Calculations on Sn2Cd4Se3Te3 in Cm with MACE-MPA-0 (machine-learned potential) yield a bulk modulus B of 28 GPa. Calculations on TiW2NbO8 in Pmmm with PBEsol yield an electronic DOS in a window of about ±0.4 eV centered on the Fermi energy of 0.484 states/eV per atom. Calculations on Sr$_{2}$HfSnO$_{6}$ in #123 (at a pressure of 3 GPa) with PBE yield an average volume per atom of 13.8 Å3/atom. Calculations on W$_{3}$TlO$_{9}$ in #183 ((10$\bar{1}$0) in-plane biaxial strain of -1.2%) with PBE yield a c lattice constant of 3.800 Å, a crystal density of 8.177 g/cm^3, a nearest-neighbor distance averaged over all atoms of 2.003 Å, a shortest bond length from Tl to its first coordination sphere of 3.092 Å, a longest Tl bond length in the first coordination shell of 3.114 Å and an ε$_{⊥}$ (normal to the (10$\bar{1}$0) plane) of 0.441 %. Calculations on wurtzite CdS in P63mc (+2% biaxial strain in the (0001) plane) with LDA yield a ΔE vs. the undeformed cell of 6.175 meV per atom and a mean in-plane stress σ$_{∥}$ (positive = tensile) of 2.071 GPa. With LDA (VWN), we obtain for Mg$_{10}$InPb in #189 an electronic DOS in a window of about ±0.4 eV centered on the Fermi energy of 0.426 states/eV per atom. Calculations on HfNbTi2O8 in P422 with PET-OMat-S (machine-learned potential) yield a lowest zone-centre optic mode frequency (negative when imaginary) of 99.45 cm^-1. Calculations on Ag$_{2}$In$_{3}$ in #12 (at a pressure of 0.5 GPa) with PET-OMat-S (machine-learned potential) (remark: doubtful: it relaxed to a cell whose proportions differ from the given one's by over 8%) yield an average volume per atom of 22.7 Å3/atom. With GW (G0W0 from LDA), we obtain for zincblende ZnS in #216 ((001) in-plane biaxial strain of -1%) a calculated lowest direct bandgap of 3.393 eV. Experimentally, unstrained ZnS (zincblende, F-43m) has a band gap of 3.54 eV (300 K, direct). Calculations on cubic TlI with HSE06@PBE yield a calculated lowest direct bandgap of 2.618 eV. In the lab, TlI (Cmcm) shows a band gap of 2.79 eV. With PBEsol, we obtain for HfWCSi in #160 ((0001) in-plane biaxial strain of -1%) a lattice parameter a of 3.162 Å, a c lattice constant of 19.26 Å, a crystal density of 12.02 g/cm^3, a nearest-neighbor distance averaged over all atoms of 2.274 Å, a shortest bond length from W to its first coordination sphere of 2.127 Å and a longest W bond length in the first coordination shell of 2.127 Å. Calculations on Sn2GeSeTe2 in P-3m1 (+0.8% biaxial strain in the (0001) plane) with PBEsol yield a lattice parameter a of 4.288 Å, a c lattice constant of 10.45 Å, a crystal density of 6.428 g/cm^3, a nearest-neighbor distance averaged over all atoms of 2.980 Å, a shortest bond length from Ge to its first coordination sphere of 2.976 Å and a longest Ge bond length in the first coordination shell of 2.976 Å. With SCAN, we obtain for HfNbIr$_{2}$O$_{8}$ in #12 (remark: doubtful: it includes the strain energy of another functional's geometry) a formation energy per atom of -2.14 eV atom⁻¹. Calculations on Y$_{3}$Si$_{6}$N$_{11}$ in #100 (biaxially strained by +3% in the (001) plane, cell otherwise fixed) with r2SCAN yield a nearest-neighbor distance averaged over all atoms of 1.833 Å, a shortest bond length from Si to its first coordination sphere of 1.705 Å and a longest Si bond length in the first coordination shell of 1.779 Å. Calculations on Gd$_{3}$TiCo in #12 with PBE+U yield a magnetic moment of 4.49 μB per atom. Calculations on a two-dimensional (2D) nanosheet of MoTe$_{2}$ with PBE yield a lattice parameter a of 3.488 Å, a lattice parameter b of 6.361 Å, a nearest-neighbor distance averaged over all atoms of 2.756 Å, a z$_{max}$ − z$_{min}$ of the atomic positions of 4.162 Å, a shortest bond length from Mo to its first coordination sphere of 2.716 Å and a longest Mo bond length in the first coordination shell of 2.883 Å. With PBE, we obtain for LaLuO$_{3}$ in #156 ((0001) in-plane biaxial strain of -0.8%) a calculated lowest direct bandgap of 4.418 eV. Experimentally, unstrained LaLuO3 (perovskite, Pnma) has an optical gap of 5.6 eV. Calculations on Ga$_{2}$AlP$_{2}$As in #156 with PET-OMat-S (machine-learned potential) yield a lowest zone-centre optic mode frequency (negative when imaginary) of 67.20 cm^-1. Calculations on BiSbAs$_{2}$O$_{10}$ in #2 (biaxially strained by +2% in the (100) plane, cell otherwise fixed) with WC yield a ΔE vs. the undeformed cell of 4.787 meV per atom and a mean in-plane stress σ$_{∥}$ (positive = tensile) of 2.578 GPa. Calculations on ordered SrHf$_{0.5}$Ti$_{0.5}$O$_{3}$ in #124 with PBEsol+U (remark: doubtful) yield a hole conductivity effective mass (directional harmonic mean) of 2.101 m_e. Calculations on TiTaRuCo in #216 (at a pressure of 2 GPa) with PBE (remark: doubtful: the run may have ended in a false, metastable or unconverged electronic or spin state) yield an electronic DOS in a window of about ±0.2 eV centered on the Fermi energy of 1.379 states/eV per atom, an average Fermi velocity of 2.797 10⁵ m/s and a maximum atom-resolved spin moment of 0.000 μ_B. Calculations on B$_{4}$N$_{3}$P in #44 with LDA (remark: doubtful) yield a hole conductivity effective mass (directional harmonic mean) of 0.450 m_e. With LDA, we obtain for Ga3AlAs3Sb in Cm (+0.8% uniaxial strain along [001]) a calculated electronic band gap of 0.15 eV. With MACE-MPA-0 (machine-learned potential), we obtain for NbReGe$_{2}$Si$_{2}$ in #8 an average volume per atom of 14.5 Å3/atom. With HSE06@PBE, we obtain for ZnIn2Se4 in I-4 (+1% biaxial strain in the (001) plane) a calculated lowest direct bandgap of 1.713 eV. When unstrained ZnIn2Se4 (thiogallate, I-4) is measured, the smallest direct gap is 1.82 eV (300 K, optical). Calculations on InAlO$_{3}$ in #8 with MACE-MPA-0 (machine-learned potential) yield a bulk modulus B of 89 GPa. With PBEsol, we obtain for Y$_{2}$Sc$_{3}$N$_{5}$ in #12 (+1.5% uniaxial deformation along [100]) a longest Y bond length in the first coordination shell of 2.420 Å and a strain averaged over the two transverse directions of -0.281 %. With PBEsol, we obtain for CuS in #131 ((001) in-plane biaxial strain of +1%) an electronic DOS in a window of about ±0.2 eV centered on the Fermi energy of 0.381 states/eV per atom, an average Fermi velocity of 6.408 10⁵ m/s and a ΔE vs. the undeformed cell of 0.581 meV per atom. Calculations on LiAg$_{3}$O$_{2}$ in #224 with MACE-MPA-0 (machine-learned potential) (remark: without LO-TO splitting) yield an ω$_{max}$(Γ) of 311 cm^-1. With PET-OMAD-S (machine-learned potential), we obtain for ordered ZnSi$_{0.25}$Ge$_{0.75}$N$_{2}$ in #1 (+2.4% strain along the [010] axis, no transverse cell relaxation) a ΔE vs. the undeformed cell of 4.889 meV per atom and a uniaxial stress (+ tensile, − compressive) of 5.498 GPa. With PBEsol, we obtain for a two-dimensional (2D) nanosheet of GeTe a calculated lowest direct bandgap of 0.774 eV. With vdW-DF-cx, we obtain for hexagonal Ni$_{2}$In in #194 (at a pressure of 1.5 GPa) (remark: doubtful: the average over energy may be far from the value at the Fermi level itself, and can even change the other way) an electronic DOS in a window of about ±0.2 eV centered on the Fermi energy of 0.687 states/eV per atom.